Simulation summary

DFT (r2SCAN) gives tetragonal ThNi₂B₂ in #139 a shear modulus of 70 GPa and a Young's modulus of 184 GPa.